First-principles data

Task: estimate the hybrid DFT (HSE06) result for Ta on Ga's site in α-Ga2O3 in R-3c (charge +2).
Answer: on-site force constant of Ta along the softest direction 32.0 eV/Å², on-site force constant of Ta along the intermediate principal axis 37.0 eV/Å² and on-site spring constant k_max of tantalum in the direction of greatest stiffness 37.0 eV/Å²

Q: What does HSE06-D3//r2SCAN+rVV10 give for SiH3Me adsorbed on hydroxylated α-Al2O3(0001), with 15.3 bridging OH per nm² (molecular adsorption, coverage 0.73 nm⁻²) (remark: not checked against measurements)?
A: The electronic adsorption energy ΔE_ads, exothermic negative is -0.45 eV.

Task: estimate the B3LYP-D4/C-PCM with no outer waters result for [Hf(OH)₄(H₂O)₂](aq) (distorted octahedral coordination, spin singlet).
Answer: highest harmonic frequency 3856 cm⁻¹

Q: What does RPBE//rev-vdW-DF2 give for the reaction Mo(PhEt)2* + O* → Mo(cyclo[C(CHCH3)CHCHCHCHCH])(PhEt)* + OH* on Mo(111) (PhEt: ethylbenzene) (remark: this method puts whole depositions too far uphill)?
A: The ΔE_rxn (species adsorbed separately) is -2.49 eV.

Q: What does DFT (r2SCAN) give for H_i in low-density a-InGaZnO₄ (ρ = 4.75 g/cm³) (q = +1, H attached to an O that binds Zn at 1.95 Å, Zn at 2.14 Å and In at 2.25 Å, with the second-nearest O 1.57 Å from H) (remark: a learned potential made the glass; this method's wavenumbers just missed their lab check)?
A: The harmonic O–H stretch wavenumber is 2772 cm⁻¹, the O-H bond length is 1.012 angstrom and the q_Bader(H) is 0.61 e.

Q: What does HSE06 on r2SCAN+rVV10 geometries give for a freestanding (110)-oriented film of rocksalt AlN (Fm-3m, 3 cation layers thick) (clean slab) (remark: not checked against measurements; unsure, as the film's gap is nearly or fully closed in r2SCAN+rVV10)?
A: The surface energy (mean of both faces) is 3.88 J/m^2 and the energy relative to bulk wurtzite (P63mc) is 2166.3 meV per cation.

Task: estimate the scalar-relativistic PBE0 result for the magnesium–silicon neutral-atom pair in isolation (lowest electronic state found, relative to the separated-atom limit) (remark: not checked against measurements).
Answer: V(r = 1.4 Å) 12.76 eV, V(r = 1.5 Å) 9.232 eV, V(r = 1.6 Å) 6.305 eV, V(r = 1.8 Å) 2.379 eV, V(r = 2 Å) 0.275 eV and V(r = 2.2 Å) -0.721 eV

Task: estimate the r2SCAN+rVV10 result for a (001) superlattice of perovskite SrTiO3 and LaAlO3 (3 and 1 cation planes in turn, stress-free, space group P4bm) (remark: not checked against measurements).
Answer: O-projected weight of the valence band edge 0.95 and Ti contribution to the conduction band minimum 0.95

Task: estimate the DFT-PBEsol result for Ag_1 on Ru(0001) (remark: the same calculation in r2SCAN+rVV10 missed its lab check on barriers).
Answer: hopping barrier along the easiest diffusion direction 0.075 eV

Task: estimate the DFT (r2SCAN) result for O_i defect in amorphous In-Ga-Zn oxide, cation ratio In:Ga:Zn = 3:2:1 (charge 0, as a peroxide ion, with O bonded to In at 2.10 Å, In at 2.12 Å, and O bonded to Zn at 2.18 Å, In at 2.21 Å) (remark: a learned potential made the glass).
Answer: d_O–O 1.477 angstrom, highest harmonic LVM wavenumber of the defect in a rigid host 888 cm⁻¹ and Bader charge averaged over those O atoms -0.70 e

Q: What does DFT (r2SCAN) give for the (Va_O + Va_O) complex in argutite (germanium oxide) (ground-state structure at each charge state q) (remark: not checked against measurements)?
A: The E(2+/+) - E_VBM is 2.04 eV, the dε(+2/+1)/dP, referenced to the VBM is 12 meV/GPa and the pressure coefficient of the (+2/+1) transition level relative to the conduction band, as depth below the CBM is 39 meV/GPa.

Task: estimate the rev-vdW-DF2 result for the reaction COH* → CO* + H* on Ni(111) (remark: not checked against measurements).
Answer: ΔE_rxn (species adsorbed separately) -1.00 eV

Task: estimate the DFT (r2SCAN) result for Si dangling-bond defect of the N_2O≡Si type near the interface of Si₂N₂O on Si(001) (3.4 Å from interface 2 on the amorphous Si₂N₂O side) (remark: one site in one model; the same calculation in HSE06 missed its lab check).
Answer: effective correlation energy U for defect charge q = 0 -0.17 eV

Task: estimate the HSE06 ΔSCF on r2SCAN+rVV10 geometries result for a C atom (in CH4InO; bonded to 3 H and In) of the adsorbed product of the step O-InMe2* + H2O → O-InMe(OH)* + CH4 (earlier: InMe3 binds at O-H and loses Me as CH4) on hydroxylated w-ZnO(0001) with a bridging OH coverage of 5.6 nm⁻² (adsorbate coverage of 0.92 per nm²) (remark: its lab check passed, but had no case like this; the slab has an unscreened polarization field; the slab's own field lowers the top's lines by roughly 0.2 eV against the substrate's; the product may have lower forms).
Answer: C 1s core-electron binding energy (CEBE) from the adsorbate-free substrate's vacuum level on a scale anchored to one measured line 287.79 eV

Q: What does HSE06 on r2SCAN+rVV10 geometries give for tetragonal P42/nmc ZrO₂ with Ba substituting 6.25% of the cation sites and charge-compensating vacancies on 3.12% of the O sites (σ = 0, single SQS configuration, Zr₃₀Ba₂O₆₂) (remark: not checked against measurements; the tetragonal cell is distorted, and is tetragonal only on average)?
A: The highest occupied electronic level measured from that of the polar Pca2_1 structure, with energies lined up at the anions is 0.08 eV and the anion-aligned conduction band edge, with the polar Pca21 phase's conduction band edge as zero is 0.19 eV.

Q: What does RPBE//rev-vdW-DF2 give for the splitting of surface-bound CH₂C into surface-bound CHC and one hydrogen adatom on the silicon/titanium-terminated (131) face of C54 TiSi₂ (a-axis shortest, c-axis longest) (remark: not checked against measurements)?
A: The ΔE_rxn (species adsorbed separately) is 0.68 eV.

Task: estimate the rev-vdW-DF2 result for the reaction Ti(N(CH3)2)2Cl2* → Ti(N(CH3)2)Cl2* + N(CH3)2* on Al-terminated Al3Ti(110).
Answer: dTS(Ti-N), breaking bond 3.33 angstrom, abs(ν_imag) at the TS, rigid slab 133 cm⁻¹, net Bader charge on the adsorbate in the activated complex -1.75 e and zero-point vibrational energy correction to the forward reaction barrier -0.05 eV

Task: estimate the LC-ωPBE-D3(BJ)/SMD//B3LYP-D4 with no outer waters result for the aqueous equilibrium [Ru(H2O)6]³⁺ + Br⁻ ⇌ [RuBr(H2O)5]²⁺ + H2O (remark: the same calculation in ωB97M-V/SMD missed its lab check; the method's mean absolute error on like measurements is 8.8 log units).
Answer: log10 of the stability constant at 25 °C 12.3

Q: What does PBE0-D3(BJ) give for the gas-phase reaction ZnClBr → ZnCl + Br?
A: The BDE at 298 K is 370.1 kJ/mol and the entropy change of the reaction at 298 K and 1 bar is 129 J/(mol K).

Task: estimate the harmonic transition-state theory on rev-vdW-DF2 result for the surface step cyclo[CH(SiH₃)CHCHCHCH]* → cyclo[CH(SiH₂)CHCHCHCH]* + H* on the Ni-terminated δ-Ni₂Si(100) surface, axes b < a < c (remark: this method missed its lab check on barriers; it probably has a faster way to split).
Answer: log10 k_fwd (s⁻¹) at 200 °C 13.0, log10 k_fwd (s⁻¹) at 300 °C 13.1, log10 k_fwd (s⁻¹) at 400 °C 13.1, log10 kb (s⁻¹ per site, unit coverages) at 300 °C 11.2 and log10 γ at 300 °C, γ = reaction probability per gas-surface collision 0.0

Task: estimate the HISS result for near-interfacial V_O in an amorphous Al₂O₃/InGaZn₄O₇ bilayer, both layers amorphous (5.1 Å into the amorphous Al2O3 from interface 2, total charge 0, reaction: the O vacancy + H2 → 2 H on its cations) (remark: one path at one site in one model; not checked against measurements).
Answer: energy change from the isolated neutral site and gaseous H₂ to the final state -0.96 eV

Q: What does DFT-PBEsol give for Ru at the coincidence-type interphase boundary between (111)-oriented Cu and (0001)-oriented, Ta-terminated trigonal Ta₂N (one solute atom per 0.72 nm², with Ta₂N strained -1.2% and -1.2% to fit a 13:9 surface-cell match at 13.9° rotation) (remark: the same calculation in r2SCAN missed its lab check; an idealized interface, with no sites tried inside the Ta2N; the conductor would break within itself first)?
A: The effect of solute on work of separation, per solute atom, Rice-Wang (positive = cohesion-enhancing, negative = embrittling), Cu-side fracture surface carrying the solute is 0.80 eV.

Task: estimate the PBE0-D3(BJ) result for the gas-phase reaction WOI4 → WOI3 + I.
Answer: BDE at 298 K 123.7 kJ/mol and entropy change of the reaction at 298 K and 1 bar 156 J/(mol K)

Q: What does optB88-vdW//rev-vdW-DF2 give for the formation of CH₂C(C)NH₂* and H* from CH₂C(CH)NH₂* on the Mo/N-terminated β-Mo₂N(001) slab (remark: not checked against measurements; the program warned about an electronic state)?
A: The ΔE_rxn (species adsorbed separately) is 0.01 eV.